quartz (O2Si) (P3221, trigonal), V(Si)-F(O) complex, ground-state configuration in each charge state
functional: HSE06
remark: not checked against measurements
V_rel (q = 0): 0.4 Å3

monoclinic GaInO4Zn (P2/m, monoclinic), F(i)-Mg(Zn) complex, Ga and Zn ordered in rows, charge -1, atom: O with 2 Ga at 1.81 to 2.02 Å, 1 Mg at 2.06 Å, 1 Zn at 2.09 Å and 1 F at 2.37 Å, 2.1 Å from the defect
functional: r2SCAN
net Bader charge on O in the ground state: -1.36 e
Bader charge difference Δq of O (defective minus pristine crystal): -0.06 e